Calculated properties

formula & system & functional & remark & result \\
\hline
gaseous CH3CH(CH3)OH & partial pressure 10 Pa in 100 Pa of N₂ & unimolecular rate theory on r²SCAN-D4//PBE0-D3(BJ) & the same calculation in ωB97M-V missed its lab check on main-group rates & log10(k_tot/s⁻¹) for one-step unimolecular decomposition at 100 °C -21.4; log10(k_tot/s⁻¹) for one-step unimolecular decomposition at 200 °C -14.0; log10(k_tot/s⁻¹) for one-step unimolecular decomposition at 300 °C -9.2; log10(k_tot/s⁻¹) for one-step unimolecular decomposition at 400 °C -5.6; T_dec (total one-step unimolecular decomposition rate = 0.01 s⁻¹) 530 °C \\
gaseous Al(CH3CH(CH3)O)(N(CH3)2)2 & partial pressure 10 Pa in 100 Pa of N₂ & unimolecular rate theory on PBE0-D3(BJ) & the same calculation in ωB97M-V missed its lab check on main-group rates & log10(k_tot/s⁻¹) for one-step unimolecular decomposition at 100 °C -7.6; log10(k_tot/s⁻¹) for one-step unimolecular decomposition at 200 °C -3.1; log10(k_tot/s⁻¹) for one-step unimolecular decomposition at 300 °C -0.2; log10(k_tot/s⁻¹) for one-step unimolecular decomposition at 400 °C 1.9; T_dec (total one-step unimolecular decomposition rate = 0.01 s⁻¹) 235 °C \\
gaseous Al(C2H5)Cl2 & partial pressure 10 Pa in 100 Pa of N₂ & unimolecular rate theory on PBE0-D3(BJ) & the same calculation in ωB97M-V missed its lab check on main-group rates & log10(k_tot/s⁻¹) for one-step unimolecular decomposition at 100 °C -8.8; log10(k_tot/s⁻¹) for one-step unimolecular decomposition at 200 °C -4.3; log10(k_tot/s⁻¹) for one-step unimolecular decomposition at 300 °C -1.3; log10(k_tot/s⁻¹) for one-step unimolecular decomposition at 400 °C 0.8; T_dec (total one-step unimolecular decomposition rate = 0.01 s⁻¹) 275 °C \\
gaseous AlH(CH3)Cl & 10 Pa in 100 Pa of N2 & unimolecular rate theory on PBE0-D3(BJ) & the same calculation in ωB97M-V missed its lab check on main-group rates & log10(k_tot/s⁻¹) for one-step unimolecular decomposition at 100 °C -26.1; log10(k_tot/s⁻¹) for one-step unimolecular decomposition at 200 °C -17.8; log10(k_tot/s⁻¹) for one-step unimolecular decomposition at 300 °C -12.3; log10(k_tot/s⁻¹) for one-step unimolecular decomposition at 400 °C -8.4; T_dec (total one-step unimolecular decomposition rate = 0.01 s⁻¹) 670 °C \\
gaseous RhO2 & 10 Pa in 100 Pa of N2 & unimolecular rate theory on ωB97M-V//PBE0-D3(BJ) & this method missed its lab check on main-group rates; unsure, as CCSD(T) disagrees; spin-contaminated & log10(k_tot/s⁻¹) for one-step unimolecular decomposition at 100 °C -28.6; log10(k_tot/s⁻¹) for one-step unimolecular decomposition at 200 °C -20.6; log10(k_tot/s⁻¹) for one-step unimolecular decomposition at 300 °C -15.5; log10(k_tot/s⁻¹) for one-step unimolecular decomposition at 400 °C -11.9 \\
gaseous Al(N(CH3)2)2(Me-amd) & 10 Pa in 100 Pa of N2, Me-amd: N,N'-dimethylacetamidinate & unimolecular rate theory on PBE0-D3(BJ) & the same calculation in ωB97M-V missed its lab check on main-group rates & log10(k_tot/s⁻¹) for one-step unimolecular decomposition at 100 °C -13.5; log10(k_tot/s⁻¹) for one-step unimolecular decomposition at 200 °C -6.9; log10(k_tot/s⁻¹) for one-step unimolecular decomposition at 300 °C -3.6; log10(k_tot/s⁻¹) for one-step unimolecular decomposition at 400 °C -1.3; T_dec (total one-step unimolecular decomposition rate = 0.01 s⁻¹) 365 °C \\
gaseous CHF3 & 10 Pa in 100 Pa of N2 & unimolecular rate theory on ωB97M(2)//PBE0-D3(BJ) & the same calculation in ωB97M-V missed its lab check on main-group rates & log10(k_tot/s⁻¹) for one-step unimolecular decomposition at 100 °C -28.7; log10(k_tot/s⁻¹) for one-step unimolecular decomposition at 200 °C -19.9; log10(k_tot/s⁻¹) for one-step unimolecular decomposition at 300 °C -14.2; log10(k_tot/s⁻¹) for one-step unimolecular decomposition at 400 °C -10.3 \\
gaseous SiH2F2 & partial pressure 10 Pa in 100 Pa of N₂ & unimolecular rate theory on ωB97M-V//PBE0-D3(BJ) & this method missed its lab check on main-group rates & log10(k_tot/s⁻¹) for one-step unimolecular decomposition at 100 °C -36.5; log10(k_tot/s⁻¹) for one-step unimolecular decomposition at 200 °C -25.9; log10(k_tot/s⁻¹) for one-step unimolecular decomposition at 300 °C -18.9; log10(k_tot/s⁻¹) for one-step unimolecular decomposition at 400 °C -14.1 \\